First-principles data

With DFT (r2SCAN), we obtain for monoclinic Zn2Mg2Ca3 [#12] a N(EF) of 0.64 per eV per atom. With DFT (r2SCAN), we obtain for hexagonal InPdCa [#189] a N(EF) of 0.59 per eV per atom. With DFT (r2SCAN), we obtain for tetragonal Ag3PdMg4 [#123] a N(EF) of 0.28 per eV per atom. Calculations on monoclinic Zn3Ti4Sc2N3 [#15] with DFT (r2SCAN) yield a N(EF) of 0.34 per eV per atom.